{"compound": "InGaZnO4 in the amorphous state", "system": "O atom (of a hydroxyl; neighbours Ga at 1.96 Å (which has 4 O), Zn at 2.16 Å (4 O), Ga at 2.17 Å (5 O); H at 0.984 Å; 0.98 Å from the defect) at interstitial H (charge -1; as a hydroxyl; nearest metals Zn at 2.3 Å, Ga at 2.3 Å, Ga at 2.5 Å, Ga at 2.6 Å and Zn at 2.9 Å)", "method": "r2SCAN ΔSCF", "remark": "a learned potential made the glass; it may ionize in a larger cell; metals trap two of the electrons, and in HSE06 such forms are almost never as stable as charge +1; without the cell's charged background, about 0.2 eV higher per unit of positive charge", "core-level O 1s binding-energy shift (relative to its element's mean in the defect-free film) [eV]": 1.03}
{"compound": "OH-terminated α-cristobalite SiO2(101) with 4.9 single Si-OH groups per nm²", "system": "band of the O-H stretch of weakly hydrogen-bonded OH bonded to Si (2 modes per cell) at the reacting site before the step O-HfCl3* + H2O → O-HfCl2(OH)* + HCl (earlier: HfCl4 binds at O-H and loses Cl as HCl), 1.6 nm² cell", "method": "GGA-PBEsol", "remark": "not checked against measurements; rough, from few k-points", "infrared intensity (per cell, summed over both in-plane directions) [km/mol]": 670}